Computed values

formula	space group	system	functional	remark	substitution energy [eV]
Co2PdSi2	P4/mbm, tetragonal	substitutional Ge on the Si site, substituted fraction x = 1/12	MS0	doubtful: it includes the strain energy of another functional's geometry	0.5
SO3	P21/c	Pd substituting for S, 1 in 8	DFT-LDA	doubtful: it includes the strain energy of another functional's geometry	6.8
δ-Al3Ni2	-	substitutional Sc on the Al site (6-fold site), substituted fraction x = 1/18	mBEEF	-	1.1
MgCu2Zn4	I4/mmm, tetragonal	substitutional Mn on the Mg site, substituted fraction x = 1/4	HSE	doubtful: it includes the strain energy of another functional's geometry	0.2
TaMoRu3Pt3	P-6m2, hexagonal	substitutional Pd on the Pt site, substituted fraction x = 1/9	DFT-LDA	doubtful: it includes the strain energy of another functional's geometry	0.5
HfTeSe4	-	substitutional Br on the Se site (next to 2 Hf and 1 Te) in a sheet, substituted fraction x = 1/24	r2SCAN+rVV10	doubtful	0.0
Ca2CrTaO6	C2/m, monoclinic	substitutional Ni on the Cr site, substituted fraction x = 1/4	r²SCAN	not the ground state	3.9
VCo3	Pm-3m, cubic	substitutional As on the vanadium site, substituted fraction x = 1/8	r²SCAN	-	0.8
CaMg2Au2	I4/mmm, tetragonal	substitutional In on the Mg site, substituted fraction x = 1/10	r2SCAN+SOC	doubtful: it includes the strain energy of another functional's geometry	0.1
Cd3HgZn4S8	Pm, monoclinic	substitutional In on the Cd site (site 3 of 3), substituted fraction x = 1/6	DFT-LDA	doubtful: it includes the strain energy of another functional's geometry	0.7
CsCl-type FeAl	-	substitutional Ir on the Al site, substituted fraction x = 1/16	mBEEF	doubtful: it includes the strain energy of another functional's geometry	0.4
Rb2VCl5Br	I4mm, tetragonal	substitutional Ta on the vanadium site, substituted fraction x = 1/4	AM05	doubtful: it includes the strain energy of another functional's geometry	-1.6
CsCo2Se2	I4/mmm, tetragonal	substitutional I on the Se site, substituted fraction x = 1/10	HSE	doubtful: it includes the strain energy of another functional's geometry	0.2
TiIrP	P31m, trigonal	substitutional S on the P site (9-fold site), substituted fraction x = 1/9	r²SCAN	-	0.9
Pt2Al	Pnma	Sn substituting for Pt (site 1 of 2), 1 in 16	r2SCAN-L	doubtful: it includes the strain energy of another functional's geometry	1.3
In8P4As3Sb	Cm, monoclinic	substitutional Cd on the In site (site 7 of 8), substituted fraction x = 1/16	TM	doubtful: it includes the strain energy of another functional's geometry	0.6
HfNbMn2	P4/mmm	Zr substituting for Nb, 1 in 8	PET-OMat-S (machine-learned potential)	-	0.2
Zr6PdBi2	P31m, trigonal	substitutional Sn on the Bi site, substituted fraction x = 1/6	GGA-PBEsol	-	-0.4
Mg3Pb3P2TeO14	P321	As substituting for P, 1 in 4	r²SCAN	doubtful	4.1
AgGeTaO5	C2/c	Mg substituting for Ag, 1 in 4	r²SCAN	-	-2.6
LaPt6Ga4	P-6m2, hexagonal	substitutional Hg on the Ga site (9-fold site), substituted fraction x = 1/12	r²SCAN	-	2.4
InAl3P2As2	P3m1, trigonal	substitutional S on the P site (next to 1 Al and 3 In), substituted fraction x = 1/18	DFT-LDA	doubtful: it includes the strain energy of another functional's geometry	0.0
W3CoB3	Cmcm, orthorhombic	substitutional Nb on the W site (15-fold site), substituted fraction x = 1/18	HSE	-	-0.9
NbMo5Pt2	P-4m2, tetragonal	substitutional Zn on the Pt site, substituted fraction x = 1/8	GGA-PBEsol	-	0.6
Sr4PdZn3	Pmm2, orthorhombic	substitutional Al on the Zn site (site 3 of 3), substituted fraction x = 1/12	GGA-PBEsol	-	0.1
CoNi3GeSi3	Pmm2, orthorhombic	substitutional Au on the Ni site (10-fold site), substituted fraction x = 1/12	MACE-MPA-0 (machine-learned potential)	-	1.8
Pt2NiCuAl6	Cm, monoclinic	substitutional Mn on the Pt site (next to 8 Al, 2 Cu and 1 Pt), substituted fraction x = 1/6	GGA-PBEsol	-	2.4
Si7C	I-42m, tetragonal	substitutional B on the C site, substituted fraction x = 1/8	BEEF-vdW	doubtful: it includes the strain energy of another functional's geometry	0.2
K2NaFeO3	Cmme, orthorhombic	substitutional S on the O site (next to 1 Fe), substituted fraction x = 1/12	GGA-PBEsol	-	1.3
ilmenite-type CuVO3	R-3, rhombohedral	substitutional Sb on the Cu site, substituted fraction x = 1/8	GGA-PBEsol	doubtful: two programs disagree under PBEsol	0.5
ZrSe2	Pca21, orthorhombic	substitutional S on the Se site (4-fold site), substituted fraction x = 1/16	GGA-PBEsol	-	-0.4
Nb6RuIn	Pm-3, cubic	substitutional Au on the Ru site, substituted fraction x = 1/4	PET-OMat-S (machine-learned potential)	-	0.1